1. ZB indium phosphide, boron atom occupying a phosphorus lattice site, neutral defect with 2 unpaired electrons, concentration 1 × 10²⁰ cm⁻³, T = 300 K, RTA: PBEsol (partly with r²SCAN force constants) + T-matrix and Boltzmann transport (remark: the same calculation in r2SCAN missed its lab check; leaves out scattering by the defect's spin or reorientation; rough, as its electronic state depends on the k-points; sensitive to a small gap between the defect's levels) frequency up to which the spectral thermal conductivity integrates to 50% of κ_lat 1.1 THz, Λ_ph at 50% cumulative κ_ph 480 nm
2. zinc-blende GeSi (F-43m), Rh on Ge's site, ordered model, neutral, 1 unpaired electron, 1e20 defects/cm³, 300 K, relaxation-time approximation: r²SCAN + T-matrix and Boltzmann transport (remark: this method missed its lab check; leaves out scattering by the defect's spin or reorientation; rough, as its electronic state depends on the k-points; the real, disordered material conducts heat much less well) frequency up to which the spectral thermal conductivity integrates to 50% of κ_lat 2.8 THz, Λ_ph at 50% cumulative κ_ph 83 nm
3. zinc blende aluminum phosphide (F-43m), ruthenium atom occupying an aluminum lattice site, defect charge +1, conc. 1E20 cm-3, temp. 300 K, relaxation-time approx., w/o free-carrier scattering: HSE06 (partly with r²SCAN force constants) + T-matrix and Boltzmann transport (remark: the same calculation in r2SCAN missed its lab check on dopants that give free carriers; the defect's scattering is probably a little low) frequency up to which the spectral thermal conductivity integrates to 50% of κ_lat 2.4 THz, Λ_ph at 50% cumulative κ_ph 98 nm
4. beta-Ga2O3 (C2/m), Sr on Ga's site, octahedral Ga site, charge -1, no free-carrier scattering, 1e20 defects/cm³, 300 K, relaxation-time approximation: r²SCAN + T-matrix and Boltzmann transport (remark: this method missed its lab check on dopants that give free carriers; the defect's scattering is probably a little low) frequency up to which the spectral thermal conductivity integrates to 50% of κ_lat 2.1 THz, Λ_ph at 50% cumulative κ_ph 61 nm
5. 2H-aluminum nitride, zirconium atom occupying an aluminum lattice site, 300 K, defect conc. 1E20/cm3, q = -1, 2 unpaired e⁻, relaxation-time approx., excl. free-carrier scattering: r²SCAN + T-matrix and Boltzmann transport (remark: this method missed its lab check on dopants that give free carriers; the defect's scattering is probably a little low; leaves out scattering by the defect's spin or reorientation) frequency up to which the spectral thermal conductivity integrates to 50% of κ_lat 3.1 THz, Λ_ph at 50% cumulative κ_ph 220 nm
6. AlSb (F-43m), Fe on Al's site, neutral, 5 unpaired electrons, 1e20 defects/cm³, 300 K, relaxation-time approximation: r²SCAN + T-matrix and Boltzmann transport (remark: this method missed its lab check; leaves out scattering by the defect's spin or reorientation) frequency up to which the spectral thermal conductivity integrates to 50% of κ_lat 1.4 THz, Λ_ph at 50% cumulative κ_ph 240 nm
7. indium gallium zinc oxide (R3m), lanthanum atom occupying a zinc lattice site, ordered host, 1×10²⁰ defects per cm³ in charge state +1, at 300 K, within the RTA, excluding free-carrier scattering: HSE06 (partly with r²SCAN force constants) + T-matrix and Boltzmann transport (remark: the same calculation in r2SCAN missed its lab check on dopants that give free carriers; the defect's scattering is probably a little low; the real, disordered material conducts heat much less well) frequency up to which the spectral thermal conductivity integrates to 50% of κ_lat 1.7 THz, Λ_ph at 50% cumulative κ_ph 64 nm
8. cubic zinc telluride, gallium atom occupying a zinc lattice site, defect charge +1, conc. 1E20 cm-3, temp. 300 K, relaxation-time approx., w/o free-carrier scattering: HSE06 (partly with r²SCAN force constants) + T-matrix and Boltzmann transport (remark: the same calculation in r2SCAN missed its lab check on dopants that give free carriers; the defect's scattering is probably a little low) frequency up to which the spectral thermal conductivity integrates to 50% of κ_lat 0.96 THz, Λ_ph at 50% cumulative κ_ph 420 nm
9. alpha-gallium nitride, lead atom occupying a gallium lattice site, defect charge -1, conc. 1E20 cm-3, temp. 300 K, relaxation-time approx., w/o free-carrier scattering: PBEsol (partly with r²SCAN force constants) + T-matrix and Boltzmann transport (remark: the same calculation in r2SCAN missed its lab check on dopants that give free carriers; the defect's scattering is probably a little low) frequency up to which the spectral thermal conductivity integrates to 50% of κ_lat 3.4 THz, Λ_ph at 50% cumulative κ_ph 97 nm
10. wurtzite indium nitride (P63mc), titanium atom occupying an indium lattice site, defect charge +1, conc. 1E20 cm-3, temp. 300 K, relaxation-time approx., w/o free-carrier scattering: HSE06 (partly with r²SCAN force constants) + T-matrix and Boltzmann transport (remark: the same calculation in r2SCAN missed its lab check on dopants that give free carriers; the defect's scattering is probably a little low; from a small supercell, whose images affect the defect strongly) frequency up to which the spectral thermal conductivity integrates to 50% of κ_lat 1.7 THz, Λ_ph at 50% cumulative κ_ph 500 nm
11. cubic indium oxide, chromium atom occupying an indium lattice site, site In (C2), neutral defect, 3 unpaired electrons, N_def = 1×10²⁰/cm³, T = 300 K, relaxation-time approximation: PBEsol (partly with r²SCAN force constants) + T-matrix and Boltzmann transport (remark: the same calculation in r2SCAN missed its lab check; leaves out scattering by the defect's spin or reorientation; sensitive to a small gap between the defect's levels) frequency up to which the spectral thermal conductivity integrates to 50% of κ_lat 1.5 THz, Λ_ph at 50% cumulative κ_ph 130 nm